Computed values

Zr6AlSi (P-6m2) by vdW-DF3-opt2 (remark: doubtful: it includes the strain energy of another functional's geometry) -> ΔEf -0.34 eV per atom
Ag3BiSe4 (I-42m) by PET-OMat-S (machine-learned potential) -> ΔEf -0.09 eV per atom
ZnCuSn2O6 (R3) by MACE-MPA-0 (machine-learned potential) -> ΔEf -1.44 eV per atom
wurtz-stannite Ag2CdGeS4 by r2SCAN -> ΔEf -0.45 eV per atom
Hf6InGaN (P3m1) by r2SCAN -> ΔEf -0.59 eV per atom
DyPtPb (F-43m) by MACE-MPA-0 (machine-learned potential) (remark: not the ground state) -> ΔEf -0.85 eV per atom
Ti3Ir2NiIn2Si (Ama2) by PBEsol -> ΔEf -0.61 eV per atom
K2TaBr6 (Fm-3m) by r2SCAN -> ΔEf -1.56 eV per atom
Tl3Na6SbAs2O12 (I222) by r2SCAN -> ΔEf -1.62 eV per atom
BaBi2Al2O7 (R32) by SevenNet-0 (machine-learned potential) -> ΔEf -2.27 eV per atom
Ca2Cu2BiSb (P-4m2) by r2SCAN+SOC -> ΔEf -0.62 eV per atom
Hf6Co4Si3Ge3 (Amm2) by BEEF-vdW (remark: doubtful: it includes the strain energy of another functional's geometry) -> ΔEf -0.70 eV per atom
ordered MoS0.5Se1.5 (Cm) by PET-OMat-S (machine-learned potential) (remark: doubtful: it includes the strain energy of another functional's geometry) -> ΔEf -0.59 eV per atom
GeSiC (P-3m1) by rVV10 (remark: doubtful: it includes the strain energy of another functional's geometry) -> ΔEf 0.15 eV per atom
TiCrP8 (C2) by MS-PBEl (remark: doubtful: it includes the strain energy of another functional's geometry) -> ΔEf -0.33 eV per atom
ordered CaAl1.5Ga2.5 (C222) by r2SCAN+SOC -> ΔEf -0.41 eV per atom
Ag2Sn (Cmcm) by LDA -> ΔEf 0.04 eV per atom
AuPSe2 (Pm) by rev-vdW-DF2 -> ΔEf 0.03 eV per atom
Ti3VRh4 (I4/mmm) by r2SCAN (remark: doubtful) -> ΔEf -0.70 eV per atom
Mo3TaS7Te (Pm) by r2SCAN+D3(BJ) -> ΔEf -1.00 eV per atom
SrMg2Hg6 (Immm) by MACE-MPA-0 (machine-learned potential) (remark: doubtful: it relaxed to a cell whose proportions differ from the given one's by over 8%) -> ΔEf -0.23 eV per atom
MnSiAl2 (I4/mmm) by LDA (remark: doubtful) -> ΔEf -0.10 eV per atom
Rb2Sb2TeSe3 (P1) by MS2 (remark: doubtful: it includes the strain energy of another functional's geometry) -> ΔEf -0.67 eV per atom
CdSn3Se2Te2 (R3m) by SCAN -> ΔEf -0.32 eV per atom
TiWCo5Pt (Pmm2) by vdW-DF-cx -> ΔEf -0.30 eV per atom
TiMnSe4 (P2/m) by HSE06 (remark: doubtful: it includes the strain energy of another functional's geometry) -> ΔEf -0.85 eV per atom
Ni6Cu2Sn4BiSb (P1) by HSE06 (remark: doubtful: it includes the strain energy of another functional's geometry) -> ΔEf -0.13 eV per atom
Mn3FeRu12 (Im-3m) by MACE-MPA-0 (machine-learned potential) -> ΔEf 0.11 eV per atom
BaCa3Mg4Bi4H4 (I4mm) by PET-OMAD-S (machine-learned potential) -> ΔEf -0.59 eV per atom
Au3VSSe3 (R3m) by MS2 (remark: doubtful: it includes the strain energy of another functional's geometry) -> ΔEf -0.17 eV per atom
InGeTe3 (P-31m) by rev-vdW-DF2 -> ΔEf -0.16 eV per atom
Cd5Pb2Se7 (R3m) by r2SCAN -> ΔEf -0.65 eV per atom